Compound	Symmetry	Functional	Result
B2 Ba1 Nb1 O6	#148	r2SCAN meta-GGA	bulk-to-shear modulus ratio 2.58; longitudinal sound velocity 5.73 km s⁻¹; S-wave velocity V_S 2.89 km s⁻¹; mean sound speed 3.24 km s⁻¹; characteristic Debye temperature Θ 413 K; minimum lattice thermal conductivity 1.2 W/(m·K)
C1 N2 O2 Ti5	#166	r2SCAN meta-GGA	average Bader charge of Ti 1.75 e; average Bader charge of C -2.03 e; average Bader charge of O -1.48 e; average Bader charge of N -1.88 e
B2 PuTe	-	r2SCAN+rVV10	magnitude of m_s(Pu) with SOC 5.29 μB; net spin magnetisation including spin-orbit coupling 5.87 μB per formula unit
Bi1 Co1 Y4	#15	r2SCAN meta-GGA	calculated bandgap 0.00 eV